Calculated properties

- α-cristobalite SiO2(101) with 4.9 single silanols per nm², band of the Si-O stretch of OH bonded to Si and Zr (one mode per cell) at the reacting site after the step O-SiMe3* + ZrCl4 → O-ZrCl3* + SiMe3Cl (earlier: SiMe3(NMe2) binds at O-H and loses NMe2 as HNMe2), 1.6 nm² cell: r2SCAN+rVV10 (remark: such values missed their lab check in r2SCAN+rVV10; the product may have lower forms; less sure, as it couples to atoms that were held) ω_harm 836 1/cm
- monoclinic HfO2 (P21/c, no. 14), Zr_Hf-Ti_Hf complex, charge +1, spin 1/2, about C1 symmetry, nucleus: O with 3 Hf at 2.03 to 2.19 Å, 2.76 Å from the atom with the most spin: r2SCAN on HSE06 geometries (remark: in a test radical the isotropic part was over 25% off the all-electron value) a_iso(¹⁷O) -9.86 MHz, anisotropic part b of the ¹⁷O hyperfine interaction (A∥ = a_iso + 2b) -9.27 MHz
- hydroxylated α-Al2O3(0001) (15.3 bridging OH nm⁻²), reaction O-H* + O-Al(iBu)2* → (O)2Al(iBu)* + isobutane (later ligand exchange; following O-H* + Al(iBu)3 → O-Al(iBu)2* + isobutane; the grafted Al is bonded to one O and one OH of the surface), calculated in a cell of 1.37 square nanometers: rev-vdW-DF2//r2SCAN+rVV10 (remark: r2SCAN+rVV10 missed its lab check on barriers) activation energy 0.73 eV, reverse barrier from the adsorbed products 0.87 eV
- hydroxylated monoclinic ZrO2(-111), with 4.5 bridging OH per nm², O atom (in C9H17N2O3Zr; bonded to H and O; accepting an H bond from O, donating an H bond to O) of the adsorbed product of the step O-Zr(C5H5)(NMe2)2* + O3 → O-Zr(C5H5)(NMe2)(NMeCH2-OOOH)* (earlier: ZrCp(NMe2)3 binds at O-H and loses NMe2 as HNMe2), coverage 0.75 per nm²: r2SCAN ΔSCF on r2SCAN+rVV10 geometries (remark: its lab check passed, but had no case like this; the product may have lower forms) initial-state contribution to the O 1s core-level shift relative to the substrate peak 2.81 eV